Relaxed structures from a DFT study of an ordered monolayer of the thiol C6H6S (R-SH → RS* + ½ H2, R = phenyl) on bare θ-TaN(0001), ending in Ta

They can include metastable forms, forms that only their symmetry keeps from distorting, and reference structures, such as a clean host or a free molecule. Many lattices were held, and may come from another functional. Learned potentials proposed many of the starting structures, and made any amorphous part.

A slab (12 C, 10 H, 18 N, 2 S and 24 Ta atoms), relaxed in rev-vdW-DF2 with the first 18 atoms held:
66
Lattice="2.5375 7.3251 0 -5.0749 2.93 0 0 0 36" pbc="T T F"
Ta 0 0 1
Ta -2.538 1.465 1
Ta 0 2.93 1
Ta -2.538 4.395 1
Ta 0 5.86 1
Ta -2.538 7.325 1
N -1.692 2.93 2.44
N -4.229 4.395 2.44
N 0.846 4.395 2.44
N -1.692 5.86 2.44
N 0.846 7.325 2.44
N -1.692 8.79 2.44
Ta 0 0 3.88
Ta -2.538 1.465 3.88
Ta 0 2.93 3.88
Ta -2.538 4.395 3.88
Ta 0 5.86 3.88
Ta -2.538 7.325 3.88
N -1.695 2.928 5.327
N -4.23 4.391 5.333
N 0.849 4.396 5.326
N -1.693 5.861 5.333
N 0.847 7.326 5.334
N -1.691 8.791 5.334
Ta 0.001 0.001 6.791
Ta -0.003 2.927 6.767
Ta -2.54 4.396 6.783
Ta 0 5.86 6.778
Ta -2.535 7.329 6.787
Ta -0.002 8.789 6.789
N -1.701 2.92 8.198
N -4.239 4.393 8.232
N 0.854 4.392 8.185
N -1.695 5.86 8.224
N 0.853 7.324 8.227
N -1.691 8.8 8.242
Ta -0.02 2.968 9.609
Ta -2.511 4.357 9.661
Ta 0.049 5.828 9.664
Ta -2.555 7.345 9.694
Ta 0.011 8.78 9.698
Ta 2.504 7.286 9.782
S -4.188 4.68 11.444
H -1.783 1.796 11.543
S -1.529 5.939 11.464
C 0.956 7.973 11.808
C -0.159 0.403 12.042
H -0.371 3.6 12.726
C 0.121 7.575 12.931
H -0.924 7.886 12.91
C -1.777 5.186 13.092
C -2.211 10.007 13.213
H -3.666 2.608 13.342
C -1.062 4.046 13.446
H -3.177 6.725 13.695
C -2.645 5.814 13.988
C 0.613 6.957 14.051
C 1.999 6.657 14.19
C -1.252 3.49 14.712
H -0.072 6.73 14.874
H -0.721 2.571 14.978
H -2.7 9.109 15.098
C -2.808 5.261 15.262
C -2.123 4.097 15.622
H -3.48 5.747 15.974
H -2.27 3.662 16.614

A slab (12 C, 10 H, 18 N, 2 S and 24 Ta atoms), relaxed in rev-vdW-DF2 with the first 18 atoms held:
66
Lattice="2.5375 7.3251 0 -5.0749 2.93 0 0 0 36" pbc="T T F"
Ta 0 0 1
Ta -2.538 1.465 1
Ta 0 2.93 1
Ta -2.538 4.395 1
Ta 0 5.86 1
Ta -2.538 7.325 1
N -1.692 2.93 2.44
N -4.229 4.395 2.44
N 0.846 4.395 2.44
N -1.692 5.86 2.44
N 0.846 7.325 2.44
N -1.692 8.79 2.44
Ta 0 0 3.88
Ta -2.538 1.465 3.88
Ta 0 2.93 3.88
Ta -2.538 4.395 3.88
Ta 0 5.86 3.88
Ta -2.538 7.325 3.88
N -1.692 2.929 5.33
N -4.229 4.395 5.329
N 0.847 4.394 5.33
N -1.693 5.861 5.329
N 0.845 7.324 5.329
N -1.693 8.79 5.332
Ta 0 0.002 6.785
Ta 0 2.927 6.781
Ta -2.54 4.394 6.779
Ta 0 5.859 6.769
Ta -2.537 7.327 6.788
Ta -0.002 8.789 6.783
N -1.691 2.927 8.211
N -4.225 4.405 8.226
N 0.857 4.396 8.22
N -1.692 5.868 8.216
N 0.836 7.318 8.213
N -1.695 8.782 8.231
Ta -0.013 5.836 9.649
Ta 0.001 0.028 9.682
Ta -2.525 1.481 9.678
Ta 0.004 2.932 9.717
Ta -2.533 4.395 9.701
Ta -2.544 7.309 9.704
S -1.645 8.926 11.434
C -1.529 5.732 11.546
S 0.836 7.335 11.524
C 0.648 4.514 11.626
C -1.482 3.266 11.789
C -0.074 5.779 11.823
C -0.036 3.243 11.897
C -2.259 4.489 11.873
H -2.049 6.596 11.965
H -3.442 7.473 12.089
H -1.958 2.404 12.256
H 0.435 2.571 12.616
H -3.061 4.553 12.609
H 0.099 0.79 13.205
C -1.606 9.053 13.239
H -0.783 7.062 13.603
C -4.607 2.909 13.831
C -1.155 7.992 14.037
C -4.61 3.037 15.218
C -1.167 8.134 15.428
H 0.106 1.036 15.667
H -0.813 7.305 16.045
C -1.622 9.311 16.022
H -1.628 9.41 17.11

A slab (12 C, 10 H, 21 N, 2 S and 28 Ta atoms), relaxed in rev-vdW-DF2 with the first 21 atoms held:
73
Lattice="-10.1499 2.93 0 -2.5375 -4.395 0 0 0 36" pbc="T T F"
Ta -5.075 -2.93 1
Ta -7.612 -1.465 1
Ta -2.538 -1.465 1
Ta -10.15 0 1
Ta -5.075 0 1
Ta 0 0 1
Ta -7.612 1.465 1
N -6.767 -2.93 2.44
N -1.692 -2.93 2.44
N -9.304 -1.465 2.44
N -4.229 -1.465 2.44
N -6.767 0 2.44
N -1.692 0 2.44
N -9.304 1.465 2.44
Ta -5.075 -2.93 3.88
Ta -7.612 -1.465 3.88
Ta -2.538 -1.465 3.88
Ta -10.15 0 3.88
Ta -5.075 0 3.88
Ta 0 0 3.88
Ta -7.612 1.465 3.88
N -6.764 -2.929 5.33
N -9.306 -1.464 5.333
N -4.229 -1.466 5.327
N -11.841 -0.002 5.336
N -6.768 -0.001 5.326
N -1.691 0 5.33
N -9.307 1.463 5.331
Ta -5.071 -2.928 6.78
Ta -7.614 -1.465 6.775
Ta -2.537 -1.466 6.782
Ta -10.153 -0.004 6.796
Ta -5.074 -0.002 6.771
Ta -0.001 -0.001 6.786
Ta -7.615 1.461 6.779
N -6.747 -2.923 8.222
N -1.697 -2.935 8.237
N -9.306 -1.473 8.231
N -4.242 -1.461 8.21
N -6.763 -0.009 8.201
N -1.692 0.012 8.212
N -9.309 1.463 8.213
Ta -7.624 1.428 9.65
Ta -5.069 -2.912 9.709
Ta -7.571 -1.439 9.692
Ta -2.552 -1.414 9.668
Ta -10.151 0.016 9.726
Ta -5.057 0.024 9.652
Ta -10.17 2.868 9.679
C -6.906 -2.961 11.45
S -2.04 -2.917 11.499
S -9.398 -1.612 11.514
H -5.029 0.474 11.637
C -7.629 -1.736 11.929
C -5.584 -3.103 12.127
H -2.601 0.295 12.113
C -7.098 -0.844 12.873
C -5.108 -2.174 13.047
C -11.607 -0.012 13.202
H -7.717 0.012 13.165
H -8.986 2.227 13.25
C -5.833 -1.03 13.418
H -1.548 -0.794 13.423
H -4.15 -2.378 13.536
C -11.393 -1.247 13.824
C -1.374 -1.749 13.923
H -5.423 -0.314 14.134
C -11.035 -1.277 15.171
C -1.057 -1.796 15.282
H -8.313 2.156 15.656
H -1 -0.865 15.851
C -10.948 -0.09 15.905
H -10.689 -0.119 16.966

A slab (12 C, 10 H, 21 N, 2 S and 28 Ta atoms), relaxed in rev-vdW-DF2 with the first 21 atoms held:
73
Lattice="-10.1499 2.93 0 -2.5375 -4.395 0 0 0 36" pbc="T T F"
Ta -5.075 -2.93 1
Ta -7.612 -1.465 1
Ta -2.538 -1.465 1
Ta -10.15 0 1
Ta -5.075 0 1
Ta 0 0 1
Ta -7.612 1.465 1
N -6.767 -2.93 2.44
N -1.692 -2.93 2.44
N -9.304 -1.465 2.44
N -4.229 -1.465 2.44
N -6.767 0 2.44
N -1.692 0 2.44
N -9.304 1.465 2.44
Ta -5.075 -2.93 3.88
Ta -7.612 -1.465 3.88
Ta -2.538 -1.465 3.88
Ta -10.15 0 3.88
Ta -5.075 0 3.88
Ta 0 0 3.88
Ta -7.612 1.465 3.88
N -6.764 -2.929 5.33
N -9.306 -1.464 5.333
N -4.228 -1.466 5.327
N -11.841 -0.002 5.336
N -6.768 -0.001 5.325
N -1.691 0 5.331
N -9.308 1.463 5.331
Ta -5.07 -2.928 6.782
Ta -7.614 -1.466 6.774
Ta -2.536 -1.465 6.784
Ta -10.153 -0.003 6.796
Ta -5.074 -0.002 6.77
Ta -0.001 0 6.788
Ta -7.615 1.461 6.778
N -6.748 -2.922 8.221
N -1.698 -2.932 8.238
N -9.306 -1.475 8.228
N -4.239 -1.459 8.208
N -6.763 -0.012 8.199
N -1.688 0.013 8.216
N -9.311 1.468 8.213
Ta -5.057 0.019 9.645
Ta -7.626 1.421 9.645
Ta -5.07 -2.908 9.714
Ta -7.579 -1.443 9.694
Ta -2.55 -1.416 9.669
Ta -10.15 0.015 9.72
Ta -10.163 2.879 9.687
C -6.898 -2.974 11.449
S -1.93 -2.872 11.517
S -9.415 -1.646 11.53
H -5.002 0.459 11.635
C -7.645 -1.765 11.928
C -5.564 -3.104 12.114
H -2.605 0.288 12.205
H -9.661 1.296 12.673
C -7.084 -0.807 12.784
C -5.071 -2.101 12.952
H -7.694 0.058 13.051
C -11.431 0.191 13.212
C -5.793 -0.949 13.285
H -4.097 -2.252 13.42
C -10.225 0.834 13.492
H -5.362 -0.186 13.937
H -2.953 -3.863 14.002
C -2.031 -3.326 14.234
C -9.749 0.845 14.804
H -8.789 1.319 15.022
C -11.714 -0.342 15.55
C -10.491 0.264 15.836
H -12.303 -0.804 16.346
H -10.112 0.278 16.86

A slab (12 C, 10 H, 21 N, 2 S and 28 Ta atoms), relaxed in rev-vdW-DF2 with the first 21 atoms held:
73
Lattice="-5.0749 5.86 0 -7.6124 -1.465 0 0 0 36" pbc="T T F"
Ta -5.075 0 1
Ta 0 0 1
Ta -7.612 1.465 1
Ta -2.538 1.465 1
Ta -10.15 2.93 1
Ta -5.075 2.93 1
Ta -7.612 4.395 1
N -6.767 0 2.44
N -1.692 0 2.44
N -9.304 1.465 2.44
N -4.229 1.465 2.44
N -6.767 2.93 2.44
N -9.304 4.395 2.44
N -4.229 4.395 2.44
Ta -5.075 0 3.88
Ta 0 0 3.88
Ta -7.612 1.465 3.88
Ta -2.538 1.465 3.88
Ta -10.15 2.93 3.88
Ta -5.075 2.93 3.88
Ta -7.612 4.395 3.88
N -6.766 0.002 5.328
N -1.695 0.001 5.33
N -9.305 1.462 5.331
N -4.229 1.465 5.336
N -6.764 2.931 5.333
N -9.303 4.395 5.331
N -4.23 4.392 5.331
Ta -5.074 0 6.782
Ta -0.002 0.002 6.772
Ta -7.611 1.467 6.777
Ta -2.541 1.462 6.791
Ta -10.152 2.928 6.768
Ta -5.076 2.929 6.795
Ta -7.61 4.394 6.783
N -6.764 0.016 8.203
N -1.702 0.004 8.222
N -9.3 1.462 8.218
N -4.232 1.456 8.243
N -6.768 2.933 8.227
N -9.293 4.386 8.21
N -4.237 4.395 8.214
Ta -7.621 -1.417 9.645
Ta -10.142 2.92 9.639
Ta -5.113 -0.038 9.68
Ta -7.613 1.445 9.695
Ta -2.503 1.445 9.724
Ta -5.096 2.932 9.721
Ta -7.599 4.41 9.704
S -4.326 1.378 11.477
C -9.36 4.157 11.534
S -4.291 4.523 11.521
C -9.329 1.676 11.563
H -4.896 -0.828 11.819
C -10.096 2.916 11.812
C -7.895 1.696 11.898
H -2.16 2.19 11.923
C -7.241 2.981 11.916
C -7.94 4.242 11.906
H -6.254 3.001 12.381
H -7.522 0.902 12.542
H -7.585 5.056 12.54
H -5.993 -0.3 13.224
C -4.558 1.336 13.271
H -3.189 2.987 13.649
C -5.435 0.405 13.844
C -3.861 2.244 14.081
C -5.608 0.382 15.227
C -4.045 2.204 15.465
H -6.299 -0.343 15.664
C -4.913 1.277 16.043
H -3.498 2.912 16.092
H -5.05 1.253 17.125

A slab (6 C, 5 H, 12 N, 1 S and 16 Ta atoms), relaxed in rev-vdW-DF2 with the first 12 atoms held:
40
Lattice="-5.0749 2.93 0 -2.5375 -4.395 0 0 0 36" pbc="T T F"
Ta -2.538 -1.465 1
Ta -5.075 0 1
Ta 0 0 1
Ta -2.538 1.465 1
N -1.692 -2.93 2.44
N -4.229 -1.465 2.44
N -1.692 0 2.44
N -4.229 1.465 2.44
Ta -2.538 -1.465 3.88
Ta -5.075 0 3.88
Ta 0 0 3.88
Ta -2.538 1.465 3.88
N -1.692 -2.932 5.335
N -4.229 -1.464 5.33
N -1.69 -0.001 5.33
N -4.231 1.466 5.331
Ta -2.537 -4.394 6.784
Ta -2.537 -1.466 6.783
Ta -5.077 -0.001 6.785
Ta -2.538 1.463 6.773
N -4.236 -1.463 8.201
N -6.773 -0.013 8.241
N -1.684 0 8.221
N -4.233 1.474 8.215
Ta -5.067 -2.921 9.65
Ta -2.582 -1.456 9.659
Ta -5.031 0 9.692
Ta -0.027 -0.043 9.74
H -5.248 -2.253 11.496
S -6.677 0.135 11.471
C -3.845 1.702 11.606
C -7.291 -1.572 11.981
H -3.092 -0.193 12.434
C -3.812 0.612 12.604
C -0.423 -0.132 13.192
H -3.581 -3.657 13.431
C -4.528 0.653 13.768
C -5.414 1.734 14.059
H -4.416 -0.16 14.491
H -0.913 -1.192 14.988

A slab (6 C, 5 H, 12 N, 1 S and 16 Ta atoms), relaxed in rev-vdW-DF2 with the first 12 atoms held:
40
Lattice="-5.0749 2.93 0 -2.5375 -4.395 0 0 0 36" pbc="T T F"
Ta -2.538 -1.465 1
Ta -5.075 0 1
Ta 0 0 1
Ta -2.538 1.465 1
N -1.692 -2.93 2.44
N -4.229 -1.465 2.44
N -1.692 0 2.44
N -4.229 1.465 2.44
Ta -2.538 -1.465 3.88
Ta -5.075 0 3.88
Ta 0 0 3.88
Ta -2.538 1.465 3.88
N -1.693 -2.931 5.334
N -4.229 -1.467 5.331
N -1.692 -0.001 5.336
N -4.228 1.467 5.331
Ta -2.539 -1.47 6.78
Ta -5.074 0.001 6.775
Ta -0.001 0.001 6.787
Ta -2.537 1.465 6.782
N -4.227 -1.468 8.213
N -6.768 -0.009 8.227
N -1.703 0.006 8.234
N -4.217 1.488 8.218
Ta -5.041 0.016 9.633
Ta -2.58 -1.478 9.7
Ta -0.025 -0.018 9.706
Ta -2.565 1.453 9.707
C -1.767 -0.137 11.405
S -6.499 -0.062 11.528
H -4.667 -2.338 11.722
H -0.653 -0.178 11.699
C -2.38 -1.43 11.929
C -2.525 1.03 11.964
C -3.271 0.945 13.135
C -3.005 -1.448 13.196
H -3.689 1.868 13.55
H -3.124 -2.406 13.708
C -3.462 -0.279 13.792
H -3.978 -0.32 14.753
